Simulation summary

Calculations on Sc3Cu2ZnN [Fd-3m] with r2SCAN yield a shear modulus μ of 64 GPa and a tensile modulus of 162 GPa.
Calculations on Ca2Ru3O8 [#160] with r2SCAN yield a shear modulus μ of 49 GPa and a tensile modulus of 131 GPa.
Calculations on ZrRuIr2 [#123] with r2SCAN yield a shear modulus μ of 133 GPa and a tensile modulus of 344 GPa.
With r2SCAN, we obtain for PdO2 [#12] a shear modulus μ of 51 GPa and a tensile modulus of 128 GPa.
With r2SCAN, we obtain for Rh7CuGe8 [#6] a shear modulus μ of 72 GPa and a tensile modulus of 188 GPa.
With r2SCAN, we obtain for Ta6B4C5 [#12] (spin polarization neglected) a shear modulus μ of 218 GPa and a tensile modulus of 533 GPa.
With r2SCAN, we obtain for CaYAlO4 [#39] a shear modulus μ of 104 GPa and a tensile modulus of 259 GPa.
Calculations on YCo4B4 [#86] with r2SCAN yield a shear modulus μ of 124 GPa and a tensile modulus of 314 GPa.
With r2SCAN+U, we obtain for V2O5 [#14] a shear modulus μ of 25 GPa and a tensile modulus of 59 GPa.
With r2SCAN+rVV10, we obtain for TlCu2Te2 [#139] a shear modulus μ of 16 GPa and a tensile modulus of 42 GPa.
With r2SCAN, we obtain for YNiSi3 [#65] a shear modulus μ of 94 GPa and a tensile modulus of 227 GPa.
With r2SCAN+rVV10, we obtain for SrLaAsS [#160] a shear modulus μ of 38 GPa and a tensile modulus of 93 GPa.
Calculations on Mg14MnIn [#187] with r2SCAN yield a shear modulus μ of 26 GPa and a tensile modulus of 65 GPa.
Calculations on Ho2PtGe6 [#64] with r2SCAN yield a shear modulus μ of 66 GPa and a tensile modulus of 162 GPa.
With r2SCAN, we obtain for Sc12Co6In [Im-3] a shear modulus μ of 42 GPa and a tensile modulus of 105 GPa.
Calculations on Pb8Mo7O28(AsO4) [P-4] with r2SCAN yield a shear modulus μ of 25 GPa and a tensile modulus of 67 GPa.